DFT results

dissociation of adsorbed Ru(dmbd)(CO)3 into adsorbed Ru(CH3C(CH2)C(CH2)CH2)(CO)3 and adsorbed H on Ru(10-15) carrying 5.9 preadsorbed CO per nm², 1.69 nm² cell, dmbd: 2,3-dimethylbutadiene by harmonic transition-state theory on rev-vdW-DF2 (remark: this method missed its lab check on clean surfaces' barriers; any barrier to entering the layer is left out; may be too fast, as any rise to the separated fragments isn't counted) => log10 of the reaction probability per collision from the gas (300 °C, if the layer doesn't block it) 0.0
MoO2Br2(ads) → MoOBr2(ads) + O(ads) on Mo(321) at a Si precoverage of 5.4 nm⁻², surface cell area 1.11 nm² by harmonic transition-state theory on r2SCAN+rVV10//rev-vdW-DF2 (remark: the same calculation in rev-vdW-DF2 missed its lab check on clean surfaces' barriers; may be too fast, as any rise to the separated fragments isn't counted) => log10 of the reaction probability per collision from the gas (300 °C) 0.0